First-principles data

DFT-HSE06 gives manganese-site cobalt in monoclinic Li2MnBr5 in Cm (1 out of 4) a cell parameter a of 10.60 angstrom, a b-axis length of 8.688 angstrom, a c of 6.288 angstrom, a mean distance between the dopant and its 5 nearest neighbours of 2.425 angstrom and a ΔV/V (per-atom volumes) of -0.448 %. DFT-r2SCAN predicts that silicon-site boron (site 3 of 7) in orthorhombic GeSi5 in Pmm2 (dopant: B, 5%) has a cell parameter a of 3.829 angstrom, a b-axis length of 11.42 angstrom, a c of 5.438 angstrom, a mean distance between the dopant and its 4 nearest neighbours of 2.099 angstrom and a ΔV/V (per-atom volumes) of -3.524 %. DFT-r2SCAN gives monoclinic Hf3VO8 in C2/m a cell parameter a of 9.452 angstrom, a b-axis length of 6.335 angstrom and a c of 4.753 angstrom. DFT-r2SCAN predicts that aluminum-site germanium (next to 3 N) in trigonal Ga3Al3N4As2 in P3m1 (1 out of 9) has a cell parameter a of 3.417 angstrom, a c of 17.25 angstrom, a mean distance between the dopant and its 3 nearest neighbours of 2.393 angstrom and a ΔV/V (per-atom volumes) of 2.010 %. DFT-r2SCAN predicts that sulfur-site bromine (site 1 of 2) in monoclinic Zn3S2Te in Cc (1 out of 12) has a cell parameter a of 6.961 angstrom, a b-axis length of 12.03 angstrom, a c of 6.931 angstrom, a mean distance between the dopant and its 4 nearest neighbours of 2.682 angstrom and a ΔV/V (per-atom volumes) of 2.676 %. DFT-r2SCAN predicts that silver-site manganese in rhombohedral AgInSe2 in R-3m (dopant: Mn, 14.3%) has a cell parameter a of 3.971 angstrom, a c of 19.74 angstrom, a mean distance between the dopant and its 6 nearest neighbours of 2.772 angstrom and a ΔV/V (per-atom volumes) of -0.436 %. DFT-r2SCAN gives Y3InN2 in P63/mmc a cell parameter a of 3.503 angstrom and a c of 21.40 angstrom. r2SCAN+D3(BJ) predicts that MoVSe4 in Pmma has a cell parameter a of 12.71 angstrom, a b-axis length of 3.304 angstrom, a c of 5.750 angstrom, a mass density of 6.362 g cm⁻³, an avg. NN distance rNN of 2.485 angstrom and an average nearest-neighbor distance around V (CN = 6) of 2.477 angstrom. DFT-r2SCAN gives W substituting for Ta (site 1 of 3) in Hf2Ta5C7 in R-3m (20% W) a cell parameter a of 3.178 angstrom, a c of 54.42 angstrom, a mean distance between the dopant and its 6 nearest neighbours of 2.207 angstrom and a ΔV/V (per-atom volumes) of -1.066 %. DFT-r2SCAN predicts that nitrogen-site phosphorus (site 2 of 5) in rhombohedral Hf4Ti3C2N5 in R3m (dopant: P, 20%) has a cell parameter a of 3.207 angstrom, a c of 55.58 angstrom, a mean distance between the dopant and its 6 nearest neighbours of 2.598 angstrom and a ΔV/V (per-atom volumes) of 7.312 %. DFT-r2SCAN predicts that scandium-site titanium in monoclinic LiSc2RuO6 in P2_1/c (1 out of 8) (remark: not the ground state) has a cell parameter a of 4.995 angstrom, a b-axis length of 5.273 angstrom, a c of 9.101 angstrom, a mean distance between the dopant and its 6 nearest neighbours of 2.027 angstrom and a ΔV/V (per-atom volumes) of -0.186 %. r2SCAN+D3(BJ) predicts that tellurium-site phosphorus (site 3 of 4) in triclinic TaTe4I in P-1 (dopant: P, 12.5%) has a cell parameter a of 6.802 angstrom, a b-axis length of 8.488 angstrom, a c of 7.633 angstrom, a mean distance between the dopant and its 4 nearest neighbours of 2.694 angstrom and a ΔV/V (per-atom volumes) of -2.749 %.